r2SCAN+U gives orthorhombic LiZn2CoMn2O8 in No. 19 a volume of 9.8 Å³ per atom.
r²SCAN predicts that trigonal Au2RuO3 in No. 162 has a formation energy of -0.49 eV per atom.